First-principles data

Task: estimate the DD-r2SCANH with spin-orbit coupling result for PtZnAl4As4 [I-4].
Answer: offset of the lowest direct gap above the band gap computed with DD-r²SCANH 0.00 eV

Q: What does DD-r2SCANH with spin-orbit coupling give for BiAlWO6 [P3]?
A: The offset of the lowest direct gap above the band gap computed with DD-r²SCANH is 0.43 eV.